DFT results

With DFT-PBE, we obtain for pyrite-type PtP2 (space group Pa-3) a computed electronic band gap of 1.19 eV.
Calculations on InLi$_{7}$O$_{4}$ (space group Pmmm) with SevenNet-l3i5 (machine-learned potential) yield a formation energy from the elements of -1.43 eV/atom.
With PET-MAD-S 1.6 (machine-learned potential), we obtain for Ge$_{3}$Pb$_{2}$Si (space group P3m1) a cell volume per atom of 28.4 Å^3/atom.
With DFT (LDA), we obtain for selenium (space group C2/m) an average Fermi velocity of 6.120 10⁵ m/s.